Simulation summary

Q: What does transition-state theory on r2SCAN+rVV10 give for one NO molecule in low-density amorphous form of SiO$_{2}$ (at one cell's bottleneck, in a ring of 9 Si and 9 O atoms, centred 2.59 Å from the nearest atom of the undisturbed glass, closest contact O to O 2.72 Å) (remark: not checked against measurements; the glass is a bond-switching model; the search can miss sites where the gas takes an electron or reacts; uncertain by an order of magnitude or more; a real film may be far more permeable)?
A: The log₁₀[P/(mol m⁻¹ s⁻¹ Pa⁻¹)] (that cell, dilute gas, 25 °C) is -12.4, the log₁₀[P/(mol m⁻¹ s⁻¹ Pa⁻¹)] (that cell, dilute gas, 200 °C) is -13.0, the log₁₀[P/(mol m⁻¹ s⁻¹ Pa⁻¹)] (that cell, dilute gas, 400 °C) is -13.2 and the log₁₀[P/(mol m⁻¹ s⁻¹ Pa⁻¹)] (that cell, dilute gas, 900 °C) is -13.3.